Simulation summary

bare monoclinic HfO2(-111), ordered monolayer of the sulfonic acid C6H6O3S (R-SO3H → RSO3* + H*, R = phenyl, H* on a surface anion), 4.58 molecules per nm², 2 per cell
functional: BEEF-vdW on rev-vdW-DF2 geometries
remark: this kind of calculation missed its lab check; such changes were mostly too negative
WF shift vs. uncoated substrate (flat-band vacuum-level step): -1.51 eV

bare Cu(100), ordered monolayer of the carboxylic acid C9H18O2 (R-COOH → RCOO* + ½ H2, R = octyl), 5.26 molecules per nm², 2 per cell
functional: optB88-vdW on rev-vdW-DF2 geometries
remark: this kind of calculation missed its lab check; such changes were mostly too negative; noisy by about 0.05 eV
work function difference (coated minus uncoated): -0.73 eV

bare rutile TiO2(110), ordered monolayer of the thiol C18H38S (R-SH → RS* + H*, R = octadecyl, H* on a surface anion), 5.23 molecules per nm², 2 per cell
functional: BEEF-vdW on rev-vdW-DF2 geometries
remark: this kind of calculation missed its lab check; sensitive to the slab's thickness; such changes were mostly too negative; not every molecule is bonded to the surface; protons moved, so the layer isn't quite the equation's product
WF shift vs. uncoated substrate (flat-band vacuum-level step): -0.85 eV

clean cobalt (0001) surface, ordered monolayer of the sulfonic acid C8H18O3S (R-SO3H → RSO3* + ½ H2, R = octyl), 3.81 molecules per nm², 1 per cell
functional: BEEF-vdW on rev-vdW-DF2 geometries
remark: this kind of calculation missed its lab check; such changes were mostly too negative
work function difference (coated minus uncoated): -0.37 eV

Si(111):H (1 H per topmost Si), ordered monolayer of the alkene C20H40 (Si-H* + R-CH=CH2 → Si-CH2CH2R*, R = octadecyl), 3.91 molecules per nm², 2 per cell
functional: BEEF-vdW on rev-vdW-DF2 geometries
remark: this kind of calculation missed its lab check; such changes were mostly too negative
WF shift vs. uncoated substrate (flat-band vacuum-level step): -0.75 eV

clean ruthenium (0001) surface, ordered monolayer of the phosphonic acid C2H7O3P (R-PO(OH)2 → RPO3H* + ½ H2, R = ethyl), 4.54 molecules per nm², 2 per cell
functional: BEEF-vdW on rev-vdW-DF2 geometries
remark: this kind of calculation missed its lab check; such changes were mostly too negative
work function difference (coated minus uncoated): -2.51 eV

α-cristobalite SiO2(101) with 4.9 single silanols per nm², ordered monolayer of the silanetriol C11H26O3Si (O-H* + R-Si(OH)3 → O-Si(OH)2R* + H2O, R = undecyl), 4.9 molecules per nm², 2 per cell
functional: BEEF-vdW on rev-vdW-DF2 geometries
remark: this kind of calculation missed its lab check; such changes were mostly too negative; the silanes aren't cross-linked
WF shift vs. uncoated substrate (flat-band vacuum-level step): -0.12 eV

pristine (111) face of Cu2O, ordered monolayer of the carboxylic acid C12H24O3 (R-COOH → RCOO* + H*, R = 11-hydroxyundecyl, H* on a surface anion), 4.84 molecules per nm², 3 per cell
functional: optB88-vdW on rev-vdW-DF2 geometries
remark: this kind of calculation missed its lab check; such changes were mostly too negative; a non-stoichiometric surface may be more stable; not every molecule is bonded to the surface; protons moved, so the layer isn't quite the equation's product; includes a rearrangement of the surface
WF shift vs. uncoated substrate (flat-band vacuum-level step): -1.01 eV

OH-terminated α-Al2O3(0001) with a bridging OH density of 15.3 nm⁻², ordered monolayer of the silanetriol C11H26O4Si (O-H* + R-Si(OH)3 → O-Si(OH)2R* + H2O, R = 11-hydroxyundecyl), 5.11 molecules per nm², 1 per cell
functional: r2SCAN+rVV10 on rev-vdW-DF2 geometries
remark: this kind of calculation missed its lab check; such changes were mostly too negative; the silanes aren't cross-linked
WF shift vs. uncoated substrate (flat-band vacuum-level step): 1.78 eV

bare monoclinic WO3(001) substrate, ordered monolayer of the carboxylic acid C9H18O2 (R-COOH → RCOO* + H*, R = octyl, H* on a surface anion), 3.69 molecules per nm², 2 per cell
functional: BEEF-vdW on rev-vdW-DF2 geometries
remark: this kind of calculation missed its lab check; such changes were mostly too negative; protons moved, so the layer isn't quite the equation's product
WF shift vs. uncoated substrate (flat-band vacuum-level step): -1.88 eV

pristine (100) face of TiN, ordered monolayer of the amine C6H7N (R-NH2 → RNH2*, R = phenyl), 4.48 molecules per nm², 2 per cell
functional: rev-vdW-DF2
remark: this kind of calculation missed its lab check; such changes were mostly too negative
work function difference (coated minus uncoated): -0.98 eV

bare Mo(110), ordered monolayer of the phosphonic acid C10H6F17O3P (R-PO(OH)2 → RPO3H* + ½ H2, R = 1H,1H,2H,2H-perfluorodecyl), 2.86 molecules per nm², 1 per cell
functional: optB88-vdW on rev-vdW-DF2 geometries
remark: this kind of calculation missed its lab check; such changes were mostly too negative; noisy by about 0.05 eV
work function difference (coated minus uncoated): -0.82 eV

clean gold (111) surface, ordered monolayer of the thiol C18H38S (R-SH → RS* + ½ H2, R = octadecyl), 5.49 molecules per nm², 2 per cell
functional: r2SCAN+rVV10 on rev-vdW-DF2 geometries
remark: this kind of calculation missed its lab check; without the metal adatoms that real thiolates bind; such changes were mostly too negative; without the herringbone reconstruction
work function difference (coated minus uncoated): -1.55 eV

clean tantalum (110) surface, ordered monolayer of the thiol C4H10S (R-SH → RS* + ½ H2, R = butyl), 5.21 molecules per nm², 2 per cell
functional: r2SCAN+rVV10 on rev-vdW-DF2 geometries
remark: this kind of calculation missed its lab check; such changes were mostly too negative
work function difference (coated minus uncoated): -2.78 eV

bare W(110), ordered monolayer of the phosphonic acid C18H39O3P (R-PO(OH)2 → RPO3* + H2, R = octadecyl), 3.54 molecules per nm², 1 per cell
functional: optB88-vdW on rev-vdW-DF2 geometries
remark: this kind of calculation missed its lab check; such changes were mostly too negative; noisy by about 0.05 eV
work function difference (coated minus uncoated): -1.54 eV

H-passivated Ge(100)-2×1 surface with H–Ge–Ge–H dimers, ordered monolayer of the alkyne C6H10 (Ge-H* + R-C≡CH → Ge-CH=CHR*, R = butyl), 3.13 molecules per nm², 1 per cell
functional: optB88-vdW on rev-vdW-DF2 geometries
remark: this kind of calculation missed its lab check; such changes were mostly too negative
WF shift vs. uncoated substrate (flat-band vacuum-level step): -0.80 eV

β-Si3N4(0001) with 6.0 OH and 6.0 NH per nm², ordered monolayer of the silanetriol C6H8O3Si (O-H* + R-Si(OH)3 → O-Si(OH)2R* + H2O, R = phenyl), 2 molecules per nm², 1 per cell
functional: r2SCAN+rVV10 on rev-vdW-DF2 geometries
remark: this kind of calculation missed its lab check; such changes were mostly too negative; the silanes aren't cross-linked
WF shift vs. uncoated substrate (flat-band vacuum-level step): -2.03 eV

bare wurtzite ZnO(10-10), ordered monolayer of the phosphonic acid C18H39O3P (R-PO(OH)2 → RPO3H* + H*, R = octadecyl, H* on a surface anion), 3.98 molecules per nm², 2 per cell
functional: rev-vdW-DF2
remark: this kind of calculation missed its lab check; such changes were mostly too negative; a proton has passed between the heads, so the equation gives their average form
WF shift vs. uncoated substrate (flat-band vacuum-level step): -0.33 eV

bare monoclinic ZrO2(-111), ordered monolayer of the thiol C10H5F17S (R-SH → RS* + H*, R = 1H,1H,2H,2H-perfluorodecyl, H* on a surface anion), 2.25 molecules per nm², 1 per cell
functional: r2SCAN+rVV10 on rev-vdW-DF2 geometries
remark: this kind of calculation missed its lab check; such changes were mostly too negative
WF shift vs. uncoated substrate (flat-band vacuum-level step): 0.62 eV

clean silver (111) surface, ordered monolayer of the thiol C2H6S (R-SH → RS* + ½ H2, R = ethyl), 5.56 molecules per nm², 2 per cell
functional: optB88-vdW on rev-vdW-DF2 geometries
remark: this kind of calculation missed its lab check; without the metal adatoms that real thiolates bind; such changes were mostly too negative; noisy by about 0.05 eV
work function difference (coated minus uncoated): -0.58 eV